First-principles data

Calculations on scandium substituting for silicon in alpha-quartz silicon dioxide (net magnetization 2 μB (q = +1), 1 μB (q = 0), metastable geometry for q = +1) with DD-r²SCAN (remark: the same atoms are lower as another defect) yield an E(0/+) - E$_{VBM}$ of 2.07 eV and an E$_{CBM}$ - E(0/+) of 8.51 eV.

Calculations on chlorine substituting for carbon in 3C-silicon carbide in F-43m with r²SCAN with HSE06 band edges yield an E(+/2+) - E$_{VBM}$ of 1.79 eV and an E$_{CBM}$ - E(+/2+) of 0.44 eV.

With hybrid DFT (HSE06), we obtain for rhenium substituting for hafnium in monoclinic hafnia (total magnetic moment 1 μB for q = +2 and 2 μB for q = +1) an E(+/2+) - E$_{VBM}$ of 1.85 eV and an E$_{CBM}$ - E(+/2+) of 3.87 eV.

Calculations on interstitial carbon in β-silicon nitride (total magnetic moment 2 μB for q = 0 and 1 μB for q = -1) with DFT (r2SCAN) (remark: this method missed its lab check) yield an E(-/0) - E$_{VBM}$ of 1.83 eV and an E$_{CBM}$ - E(-/0) of 3.16 eV.

With r²SCAN with HSE06 band edges + a hydrogenic model with r²SCAN's band mass, we obtain for P on In's site in wurtzite InN in P63mc (remark: an unsure finite-size correction; this method missed its lab check) an E(+/2+) - E$_{VBM}$ of 0.66 eV, an E$_{CBM}$ - E(+/2+) of 0.02 eV, an E(0/+) - E$_{VBM}$ of 0.67 eV and an E$_{CBM}$ - E(0/+) of 0.01 eV.

With HSEsol, we obtain for the complex formed by a magnesium monovacancy and interstitial hydrogen in rock salt magnesia (most stable geometry for each charge state) (remark: not checked against measurements) an E(-/0) - E$_{VBM}$ of 0.68 eV, a pressure dependence of the (0/-1) level above E$_{V}$, d(E$_{T}$ − E$_{V}$)/dP of 4 meV/GPa and a linear pressure coefficient of E$_{CBM}$ − ε(0/-1) of 59 meV/GPa.

Calculations on K on W's site in 2H-WSe2 in P63/mmc with DD-RSH-CAM yield an E(2-/-) - E$_{VBM}$ of 0.87 eV and an E$_{CBM}$ - E(2-/-) of 0.64 eV.

Calculations on interstitial silver in hexagonal lanthana with r²SCAN with HSE06 band edges (remark: a lower state may be missing; less sure for a partly filled d or f shell; r2SCAN misplaces the host's 4f levels; the host's gap may be too narrow) yield an E(2+/3+) - E$_{VBM}$ of 0.79 eV, an E$_{CBM}$ - E(2+/3+) of 4.50 eV, an E(+/2+) - E$_{VBM}$ of 1.03 eV, an E$_{CBM}$ - E(+/2+) of 4.25 eV, an E(-/+) - E$_{VBM}$ of 4.01 eV and an E$_{CBM}$ - E(-/+) of 1.28 eV.

Calculations on interstitial aluminum in hexagonal gallium(III) nitride with r²SCAN with HSE06 band edges (remark: a lower state may be missing; an unsure finite-size correction; the host's gap may be too narrow) yield an E(+/3+) - E$_{VBM}$ of 2.38 eV and an E$_{CBM}$ - E(+/3+) of 0.84 eV.

Calculations on interstitial Si in zinc-blende InP in F-43m with hybrid DFT (HSE06) (remark: a lower state may be missing; a charge may not be stable; the guest may have taken a host atom's site; this method missed its lab check) yield an E(2+/4+) - E$_{VBM}$ of 0.02 eV and an E$_{CBM}$ - E(2+/4+) of 1.40 eV.

With DD-RSH-CAM, we obtain for zirconium substituting for silicon in disilicon dinitride oxide in Cmc2$_{1}$ (remark: less sure for a partly filled d or f shell; the carriers may be the host's own; a charge may not be stable; the host's gap may be too wide) an E(3-/2-) - E$_{VBM}$ of 7.65 eV and an E$_{CBM}$ - E(3-/2-) of 0.46 eV.

Calculations on the complex formed by a substitutional gold impurity and a substitutional antimony impurity in diamond cubic silicon in Fd-3m (total magnetic moment 2 μB for q = 0 and 1 μB for q = -1) with DFT (r2SCAN) (remark: the spin is unsure; this method missed its lab check) yield an E(-/0) - E$_{VBM}$ of 0.58 eV and an E$_{CBM}$ - E(-/0) of 0.20 eV.

With r²SCAN+rVV10, we obtain for adsorbed Cl atom (Cl_ad) on free-standing monolayer 1T-ZrSe$_{2}$ (remark: such values missed their lab check) an E(-/+) - E$_{VBM}$ of 0.11 eV, an E$_{CBM}$ - E(-/+) of 0.73 eV and a CTL (+1/-1) w.r.t. vacuum of -5.88 eV.

With hybrid DFT (HSE06), we obtain for interstitial chlorine in zinc telluride in F-43m (remark: a lower state may be missing; spin-orbit coupling matters here, and is left out; this method missed its lab check) an E(-/+) - E$_{VBM}$ of 0.88 eV and an E$_{CBM}$ - E(-/+) of 1.44 eV.

With DD-RSH-CAM, we obtain for interstitial hydrogen in B3 aluminium phosphide (remark: this method missed its lab check) an E(-/+) - E$_{VBM}$ of 1.50 eV and an E$_{CBM}$ - E(-/+) of 0.99 eV.

Calculations on chromium substituting for zirconium in ordered Hf$_{0.5}$Zr$_{0.5}$O$_{2}$ in P2$_{1}$ (ordered alloy) with hybrid DFT (HSE06) (remark: less sure for a partly filled d or f shell; the host's gap may be too narrow; this method missed its lab check) yield an E(+/2+) - E$_{VBM}$ of 0.33 eV, an E$_{CBM}$ - E(+/2+) of 5.42 eV, an E(0/+) - E$_{VBM}$ of 1.06 eV, an E$_{CBM}$ - E(0/+) of 4.69 eV, an E(-/0) - E$_{VBM}$ of 1.65 eV and an E$_{CBM}$ - E(-/0) of 4.09 eV.